With r2SCAN meta-GGA, we obtain for SnAuTi$_{2}$ (I4/mmm) an avg. Bader charge (Ti) of 1.13 e, an avg. Bader charge (Au) of -1.70 e and an avg. Bader charge (Sn) of -0.55 e.
With r2SCAN+U, we obtain for CoFePO$_{4}$F (Cc) an avg. Bader charge (Co) of 1.51 e, an avg. Bader charge (Fe) of 1.55 e, an avg. Bader charge (P) of 3.89 e, an avg. Bader charge (O) of -1.53 e and an avg. Bader charge (F) of -0.80 e.
With r2SCAN meta-GGA, we obtain for Mo$_{2}$HoKO$_{8}$ (Pbcn) an avg. Bader charge (K) of 0.90 e, an avg. Bader charge (Ho) of 2.29 e, an avg. Bader charge (Mo) of 2.75 e and an avg. Bader charge (O) of -1.09 e.
Calculations on matlockite-type SrClF (P4/nmm) with r2SCAN meta-GGA yield an avg. Bader charge (Sr) of 1.68 e, an avg. Bader charge (Cl) of -0.82 e and an avg. Bader charge (F) of -0.86 e.
With r2SCAN meta-GGA, we obtain for IrTiP (P2$_{1}$/m) an avg. Bader charge (Ti) of 1.51 e, an avg. Bader charge (Ir) of -0.81 e and an avg. Bader charge (P) of -0.70 e.
With r2SCAN meta-GGA, we obtain for IrTc (P$\bar{6}$m2) an avg. Bader charge (Tc) of 0.40 e and an avg. Bader charge (Ir) of -0.40 e.
With r2SCAN meta-GGA, we obtain for C40 TiSi2 (P6222) an avg. Bader charge (Ti) of 1.27 e and an avg. Bader charge (Si) of -0.63 e.
With r2SCAN meta-GGA, we obtain for VO$_{2}$F (P2$_{1}$2$_{1}$2$_{1}$) an avg. Bader charge (V) of 2.38 e, an avg. Bader charge (O) of -0.89 e and an avg. Bader charge (F) of -0.60 e.
Calculations on GaZnRh$_{2}$Sr$_{2}$ (Ibam) with r2SCAN meta-GGA yield an avg. Bader charge (Sr) of 1.27 e, an avg. Bader charge (Rh) of -1.46 e, an avg. Bader charge (Zn) of 0.10 e and an avg. Bader charge (Ga) of 0.28 e.
Calculations on CrScSr$_{2}$AsO$_{3}$ (P4/nmm) with r2SCAN meta-GGA yield an avg. Bader charge (Sr) of 1.55 e, an avg. Bader charge (Sc) of 2.00 e, an avg. Bader charge (Cr) of 0.74 e, an avg. Bader charge (As) of -1.47 e and an avg. Bader charge (O) of -1.46 e.
Calculations on AgIrB (Fdd2) with r2SCAN meta-GGA yield an avg. Bader charge (Ir) of -0.45 e, an avg. Bader charge (Ag) of 0.24 e and an avg. Bader charge (B) of 0.21 e.
Calculations on Rh$_{3}$ScO$_{6}$ (Cmmm) with r2SCAN meta-GGA yield an avg. Bader charge (Sc) of 2.13 e, an avg. Bader charge (Rh) of 1.36 e and an avg. Bader charge (O) of -1.03 e.
Calculations on YAg8Al4 (I4/mmm) with r2SCAN meta-GGA yield an avg. Bader charge (Y) of 1.76 e, an avg. Bader charge (Ag) of -0.70 e and an avg. Bader charge (Al) of 0.96 e.
Calculations on Li$_{2}$Mn$_{2}$S$_{3}$O$_{12}$ (C2/c) with r2SCAN+U yield an avg. Bader charge (Li) of 0.92 e, an avg. Bader charge (Mn) of 1.65 e, an avg. Bader charge (S) of 4.11 e and an avg. Bader charge (O) of -1.46 e.
With r2SCAN meta-GGA, we obtain for Ba3Pt2O7 (Cc) an avg. Bader charge (Ba) of 1.59 e, an avg. Bader charge (Pt) of 1.37 e and an avg. Bader charge (O) of -1.07 e.
Calculations on AuAgSbTe$_{3}$ (P2$_{1}$/m) with r2SCAN+rVV10 yield an avg. Bader charge (Ag) of 0.16 e, an avg. Bader charge (Au) of -0.24 e, an avg. Bader charge (Sb) of 0.56 e and an avg. Bader charge (Te) of -0.16 e.
Calculations on ScLaRb$_{2}$S$_{4}$ (P2/m) with r2SCAN+rVV10 yield an avg. Bader charge (Rb) of 0.79 e, an avg. Bader charge (La) of 1.90 e, an avg. Bader charge (Sc) of 1.91 e and an avg. Bader charge (S) of -1.35 e.
With r2SCAN meta-GGA, we obtain for Zn$_{3}$TeS$_{2}$ (Cc) an avg. Bader charge (Zn) of 0.85 e, an avg. Bader charge (Te) of -0.62 e and an avg. Bader charge (S) of -0.96 e.
Calculations on C$_{12}$H$_{10}$O$_{4}$S$_{2}$ (P$\bar{1}$) with r2SCAN+rVV10 yield an avg. Bader charge (C) of 0.28 e, an avg. Bader charge (H) of 0.08 e, an avg. Bader charge (O) of -1.19 e and an avg. Bader charge (S) of 0.28 e.
With r2SCAN meta-GGA, we obtain for HgLi$_{3}$Na$_{3}$Cl$_{8}$ (R$\bar{3}$m) an avg. Bader charge (Na) of 0.88 e, an avg. Bader charge (Li) of 0.92 e, an avg. Bader charge (Hg) of 0.92 e and an avg. Bader charge (Cl) of -0.79 e.
Calculations on Ba2Pd2Bi (C2/c) with r2SCAN+rVV10 yield an avg. Bader charge (Ba) of 1.18 e, an avg. Bader charge (Pd) of -0.82 e and an avg. Bader charge (Bi) of -0.73 e.
With r2SCAN+rVV10, we obtain for AuLa$_{3}$SiSe$_{7}$ (P6$_{3}$) an avg. Bader charge (La) of 1.86 e, an avg. Bader charge (Au) of -0.15 e, an avg. Bader charge (Si) of 2.24 e and an avg. Bader charge (Se) of -1.09 e.
Calculations on Au2TiAl (P4/mmm) with r2SCAN meta-GGA yield an avg. Bader charge (Au) of -1.61 e, an avg. Bader charge (Ti) of 1.39 e and an avg. Bader charge (Al) of 1.82 e.
Calculations on Sc2CuGa9 (P4/mmm) with r2SCAN meta-GGA yield an avg. Bader charge (Sc) of 1.41 e, an avg. Bader charge (Cu) of -0.07 e and an avg. Bader charge (Ga) of -0.31 e.
With r2SCAN+U, we obtain for Mn$_{2}$K$_{2}$O$_{3}$ (P2$_{1}$/c) an avg. Bader charge (K) of 0.79 e, an avg. Bader charge (Mn) of 1.37 e and an avg. Bader charge (O) of -1.44 e.
Calculations on VK$_{2}$PN$_{4}$ (I$\bar{4}$) with r2SCAN meta-GGA yield an avg. Bader charge (K) of 0.83 e, an avg. Bader charge (V) of 2.03 e, an avg. Bader charge (P) of 3.60 e and an avg. Bader charge (N) of -1.82 e.
With r2SCAN+U, we obtain for Cs2CaPuCl6 (Fm-3m) an avg. Bader charge (Cs) of 0.89 e, an avg. Bader charge (Ca) of 1.59 e, an avg. Bader charge (Pu) of 1.58 e and an avg. Bader charge (Cl) of -0.83 e.
With r2SCAN meta-GGA, we obtain for ZrTaGe2Sb2 (P4mm) an avg. Bader charge (Zr) of 1.44 e, an avg. Bader charge (Ta) of 1.06 e, an avg. Bader charge (Ge) of -0.55 e and an avg. Bader charge (Sb) of -0.70 e.
Calculations on Ti$_{2}$MnS$_{4}$ (R3m) with r2SCAN meta-GGA yield an avg. Bader charge (Mn) of 1.24 e, an avg. Bader charge (Ti) of 1.74 e and an avg. Bader charge (S) of -1.18 e.
Calculations on ZrCu7Ga5 (Imm2) with r2SCAN meta-GGA yield an avg. Bader charge (Zr) of 1.56 e, an avg. Bader charge (Cu) of -0.23 e and an avg. Bader charge (Ga) of 0.01 e.
With r2SCAN meta-GGA, we obtain for AsSO5 (P-1) an avg. Bader charge (As) of 2.41 e, an avg. Bader charge (S) of 4.07 e and an avg. Bader charge (O) of -1.30 e.
Calculations on NaTlRuF6 (P312) with r2SCAN meta-GGA yield an avg. Bader charge (Na) of 0.91 e, an avg. Bader charge (Tl) of 0.94 e, an avg. Bader charge (Ru) of 2.20 e and an avg. Bader charge (F) of -0.67 e.